Formula	Space group	System	Method	Remark	Result
reaction Co(CO)3(NO)(g) + HCHO(g) → Co(s) + CO2(g) + 3 CO(g) + H2(g) + 1/2 N2(g)	-	-	RPBE//rev-vdW-DF2	this method missed its lab check, putting depositions too far uphill	electronic reaction energy -0.12 eV; reaction free energy with each gas at 1 bar (200 °C) -2.54 eV; reaction free energy with each gas at 1 bar (300 °C) -2.98 eV; reaction free energy with each gas at 1 bar (400 °C) -3.42 eV
the reaction Ru(CH3CH(CH2)CH3)Cl3* + H* → RuCl3* + CH3CH(CH3)CH3* on Al-terminated RuAl(100)	-	-	harmonic transition-state theory on optB88-vdW//rev-vdW-DF2	the same calculation in rev-vdW-DF2 missed its lab check on barriers; a lower minimum lies just before the saddle	log10 of the forward rate constant in s⁻¹ (200 °C, per site at unit coverages) 8.8; log10 of the forward rate constant in s⁻¹ (300 °C, per site at unit coverages) 9.6; log10 of the forward rate constant in s⁻¹ (400 °C, per site at unit coverages) 10.2
amorphous In-Ga oxide (In:Ga = 3:1)	-	In atom (bonded to 6 O at 2.10 to 2.30 Å), defect-free, quenched sample 4	HSE06 on r2SCAN geometries	such values missed their lab check, which had only other elements; a learned potential made the glass; the sign means little, as η is near 1	quadrupole coupling C_Q of ¹¹⁵In 210 MHz
BHCl₂ adsorbed on the Rh (111) facet	-	-	detailed balance with unit sticking on r2SCAN+rVV10//rev-vdW-DF2	the same calculation in rev-vdW-DF2 missed its lab check on binding energies; the slab's lower magnetic state isn't used	log10 of the desorption rate constant in s⁻¹ (200 °C) -6.2; log10 of the desorption rate constant in s⁻¹ (300 °C) -2.2; log10 of the desorption rate constant in s⁻¹ (400 °C) 0.5
clean (0001) face of Al₂O₃ in the alpha phase	-	Si atom (in C2H7OSi; bonded to O and 2 C, and to O of the surface) of reacted SiMe3(OH) (split into C2H7OSi (on Al and O) and CH3 (on Al)), adsorbed at a surface density of 0.73 × 10¹⁴ per cm²	PBEsol ΔSCF on r2SCAN+rVV10 geometries	not checked against measurements; other products may be lower	core-level Si 2p3/2 binding-energy shift (relative to Si bonded to O and 3 C in gaseous SiMe3(OH)) 0.81 eV
InGaZnO4	P2/m	N on O's site, Ga and Zn ordered in rows, charge +4, C1 symmetry, local vibrational mode: the 2nd highest of 3 found about its light atoms, an asymmetric O-N-O stretch	HSE06 at r2SCAN's lattice	its lab check passed, but had no case like this; further local modes may be missing	harmonic wavenumber 1033 cm-1
Si-I	-	C interstitial adjacent to a Sn substitutional, charge 0, Cs symmetry, local vibrational mode: the 2nd highest of 3	HSE06 at r2SCAN's lattice	-	harmonic wavenumber (64-site cell, one k-point) 913 cm-1
one adsorbed Mo atom on a (111)-oriented Ir substrate compressed by 3% along both in-plane directions	-	-	PBEsol	the same calculation in r2SCAN+rVV10 missed its lab check on metal adatoms	adsorption energy from the free atom (negative if bound) -5.361 eV
C₂H₆* → 2 CH₃* on N/Ti-terminated TiN(100)	-	-	rev-vdW-DF2	this method missed its lab check	activation barrier from the adsorbed reactant 2.87 eV; energy of the transition state relative to the gas-phase reactant 2.62 eV
freestanding (001)-oriented HfO₂ thin film 6 cation layers thick, cut from the ferroelectric orthorhombic Pca2_1 phase	-	polar c axis, 1×2 supercell, 1 F⁻ adsorbed on the positive surface and as many O replaced by F on the negative surface per 52 Å² cell	PBEsol on r2SCAN+rVV10 geometries	not checked against measurements; includes the effect of the field from its faces' net charge; rough, as the bare film leaves this phase	energy change from the bare film (per pair of charges put on the faces, taking up HF and giving off H2O, negative if favorable) -0.005 eV
amorphous Si₃N₄ with 4.3×10¹⁴ cm⁻² NH₂ and 4.3×10¹⁴ cm⁻² NH	-	reaction N-H* + HfCp(NMe2)3 → N-Hf(C5H5)(NMe2)2* + HNMe2 (HfCp(NMe2)3 = (cyclopentadienyl)tris(dimethylamido)hafnium) at a full inhibitor layer of benzotriazole (bound by benzotriazole + NH2* → C6H4N3* + NH3; 3.4 per nm²), 1.16 nm² supercell, gas pressure 10 Pa	transition-state theory on HSE06-D3(BJ)//r2SCAN+rVV10	not checked against measurements; from a constrained structure, not a true saddle; its edge-sharing tetrahedra may be unusually reactive; one patch of a glass that a learned potential made; the slab has a lower form; with estimated vibrations	log10 of the rate constant of the reaction from the adsorbed state in s⁻¹ (250 °C) -44.2
the reaction HCl* → Cl* + H* on Si-terminated tetragonal MoSi2(112) precovered with 14.5 O per nm²	-	1.24 nm² cell	r2SCAN+rVV10//rev-vdW-DF2	the same calculation in rev-vdW-DF2 missed its lab check on clean surfaces' barriers; the layer has a lower arrangement that the search missed; the surface itself rearranges; the layer rearranges into a higher form than its reference, and a lower one may exist; may include a further rebuilding of the surface	energy of the transition state relative to the gas-phase reactant 0.38 eV; energy of the transition state less that on the clean surface, both relative to the gas 0.43 eV
the reaction SiN(CH3)2* + H* → HN(CH3)2* + Si* on Si-terminated TaSi2(10-12)	-	-	r2SCAN+rVV10//rev-vdW-DF2	not checked against measurements	reaction energy (each species adsorbed separately) 0.34 eV
molybdenite (MoS₂)	P6₃/mmc	Rh on the Mo site	r2SCAN+rVV10 with HSE06 band edges	-	zero phonon line (hole capture at charge -1) 0.79 eV; relaxation energy (hole capture at charge -1) 0.14 eV; mean phonon energy (hole capture at charge -1) 23 meV; lower bound on the Huang Rhys factor (hole capture at charge -1) 6.3; classical barrier to nonradiative capture (hole capture at charge -1) 0.73 eV; emission width at 300 K (hole capture at charge -1) 0.21 eV
bare Ru(0001)	-	C atom (bonded to 3 H and O) of intact adsorbed MeOH, coverage 0.99 per nm²	PBEsol ΔSCF on r2SCAN+rVV10 geometries	-	core-level C 1s binding energy (from the Fermi level, calibrated to one measured line) 286.01 eV
S substituting for Cu at the coincidence interface of Al-terminated θ-CuAl2(001) with O-terminated α-quartz SiO2(0001)	-	most stable site, solute coverage 1 atom per 1.08 nm², 3:5 coincidence cell, 15° rotation, SiO₂ strained 3.5% and -0.4%	r2SCAN	an idealized interface, with no sites tried inside the SiO2; the partner has distorted	shortest S-Al distance from the solute 2.25 Å; shortest S-O distance from the solute 2.99 Å; Bader charge of the S solute -1.65 e; Voronoi volume of the S solute 19.5 Å³